{"formula": "the aqueous cleavage of the Si-C bond of Si(CH2SiH3)(OH)2-CH2SiH3 (a cluster model of SiC or SiCO) by water (helped by H2PO4⁻)", "case": "3 further explicit waters, etchant at 1 mol/L, dissociative path", "xc": "PBE0-D3(BJ)/SMD//B3LYP-D4", "remark": "this method missed its lab check", "Δ‡G at 25 °C (greatest increase from the reactants or any preceding local minimum) [kJ/mol]": 141.1, "log₁₀(k_TST/s⁻¹) per bond (25 °C, [etchant] = 1 M)": -11.9}
{"formula": "clean (0001)-oriented α-Al2O3 surface", "case": "surface O atom (bonded to 2 Al, and to Si of the adsorbate; 0.3 Å above the adsorbate-free surface's top heavy atom) beside reacted SiH3(NEt2) (split into C4H12NSi (on Al and O) and H (on Al)), adsorbed at an areal density of 0.73/nm²", "xc": "HSE06 ΔSCF on r2SCAN+rVV10 geometries", "remark": "its lab check passed, but had no case like this; other products may be lower", "O 1s core ionization energy (relative to the vacuum level of the surface with no adsorbate, calibrated using one experimental peak) [eV]": 536.82, "ΔBE(O 1s) vs. the substrate peak [eV]": 1.58}
{"formula": "Mo(cyclo[CCHCHCHCHCH])(C6H6) adsorbed on Si-terminated Mo5Si3(110)", "xc": "rev-vdW-DF2", "remark": "this method missed its lab check", "reaction energy of formation from solid molybdenum, gaseous CH4 and gaseous H2 [eV]": 11.68}
{"formula": "pristine NiAl(110)", "case": "surface Al atom (bonded to 6 Ni and 2 Al, and to N of the adsorbate; 0.4 Å above the adsorbate-free surface's top heavy atom; one of 2 alike) beside intact adsorbed Hf(NMe2)4, adsorbed at an areal density of 1.08/nm²", "xc": "RPBE ΔSCF on r2SCAN+rVV10 geometries", "remark": "its lab check passed, but had no case like this; its calibration, in a metal, may not carry over", "Fermi-referenced Al 2p3/2 XPS binding energy calibrated to a single measured peak [eV]": 72.68}
{"formula": "a parallel bilayer of MoSi2N4 sliding from AbBcBbA BcCaCcB to AbBcBbA CaAbAaC stacking", "case": "sites lettered from the bottom, anions in capitals", "xc": "optB86b-vdW", "remark": "not checked against measurements; sensitive to the choice of valence shells", "shear domain wall energy (Frenkel-Kontorova model) [eV/nm]": 1.527, "tensile-type domain boundary energy (Frenkel-Kontorova) [eV/nm]": 2.561, "tensile DW width (FK model) [nm]": 12.20}
{"formula": "gas-phase reaction HfCp2Cl2 + cyclo[OSiH2OSiH2OSiH2] → Hf(OSiH2OSiH2OSiH2Cl)Cp2Cl", "case": "second reactant: a molecular model of a siloxane ring of three Si; surface modeled: silica", "xc": "PW6B95-D3(BJ)//ωB97X-D3(BJ)", "remark": "not checked against measurements", "enthalpy of activation at 298 K (singlet pathway, from separated reactants) [kJ/mol]": 76.0}
{"formula": "the reaction Al(acac)(CH3)2* → Al(CH3)2* + acac* on Ru(0001)", "case": "acac: acetylacetonate", "xc": "harmonic transition-state theory on rev-vdW-DF2", "remark": "this method missed its lab check on barriers; only an estimate, as no saddle converged; further bonds break past the saddle", "log10(k_rev/s⁻¹) at 300 °C, per site at unit coverages": 9.6, "log10 of the reaction probability per gas-surface collision at 300 °C": 0.0}
{"formula": "NiAs-type IrSn", "sg": "P63/mmc", "xc": "RPBE", "remark": "not checked against measurements", "ρλ along the a axis at constant λ [×10⁻¹⁶ Ω m²]": 10.3, "c-axis ρ₀λ figure of merit in the constant-mean-free-path approximation [×10⁻¹⁶ Ω m²]": 14.7, "ρλ averaged over directions at constant λ [×10⁻¹⁶ Ω m²]": 11.4}
{"formula": "product complex for the gas-phase ligand-exchange reaction Al(CH3)2Cl + AlH3 → AlH(CH3)Cl + AlH2(CH3)", "case": "S = 0", "xc": "ωB97X-D3(BJ)", "separation of the aluminum and carbon atoms between which the reaction forms a bond [Å]": 1.94, "Mayer bond order (MBO) of the Al–C bond created during the reaction": 1.12}
{"formula": "Si(111), with one Cl on each top Si atom, after adsorbing 1.7 Cl per nm²", "case": "reaction HCl(g) → Cl(surface) + 1/2 H2(g), 1.15 nm² cell", "xc": "r2SCAN+rVV10", "remark": "this method missed its lab check on metals; a rebuilt layer, which a real surface needn't reach", "mean energy change of the reaction on going from zero to this coverage [eV]": 0.52}
{"formula": "amorphous multicomponent oxide with In, Ga and Zn cations in a mole ratio of 1:1:4", "case": "Ga atom (neighbours O at 1.80, 1.85, 1.85 and 1.85 Å; nearest metal Zn at 2.90 Å), defect-free, melt-quenched sample 1", "xc": "HSE06 ΔSCF on r2SCAN geometries", "remark": "not checked against measurements; a learned potential made the glass", "gallium 2p core-level binding energy minus its mean value in the film without defects [eV]": -0.11}
{"formula": "HNEtMe adsorbed on bare CoSi2(111), ending in a Si-Co-Si trilayer", "case": "undissociated, 0.91 molecules/nm²", "xc": "r2SCAN+rVV10", "surface preparation energy (distortion to the adsorption geometry) [eV]": 0.06, "E_def(adsorbate) [eV]": 0.17, "interaction energy between the distorted adsorbate and distorted surface [eV]": -1.80, "non-local van der Waals contribution to the adsorption energy [eV]": -0.37}